Crystal & Space group & Case & Functional & Result \\
\hline
rock-salt HfN & Fm-3m & - & PW91 & density of states within about 0.2 eV of the Fermi level 0.300 states/eV per atom; mean Fermi velocity 11.01 10⁵ m/s \\
FeNi$_3$ & I4/mmm & Mn$_{\mathrm{Fe}}$ defect, substitution level 1/8 & SevenNet-0 (machine-learned potential) & substitution energy 0.08 eV \\